PBE run on hafnium orthosilicate (space group I-4m2) finished: mass density = 6.509 g cm⁻³, average nearest-neighbor distance = 1.843 Å, average distance d_avg from Si to the 6 nearest atoms = 1.849 Å [experimental value: HfSiO4 (tetragonal, I41/amd): density = 7 g/cm³ (298 K)]
PBEsol run on PbZrO4 (space group I41/amd) finished: mass density = 7.315 g cm⁻³, average nearest-neighbor distance = 2.067 Å, cell length a = 6.828 Å, c-axis lattice parameter = 7.059 Å, average distance d_avg from Pb to the 4 nearest atoms = 2.054 Å
PBEsol run on ordered SnSe1.25S0.75 (space group P1) finished: mass density = 4.548 g cm⁻³, average nearest-neighbor distance = 2.472 Å, cell length a = 6.626 Å, b lattice parameter = 6.658 Å, c-axis lattice parameter = 8.226 Å, average distance d_avg from S to the 2 nearest atoms = 2.422 Å
PBEsol run on Ca3CoTiO6 (space group R-3c) finished: mass density = 4.177 g cm⁻³, average nearest-neighbor distance = 2.061 Å, cell length a = 9.215 Å, c-axis lattice parameter = 10.48 Å, average distance d_avg from Co to the 6 nearest atoms = 2.136 Å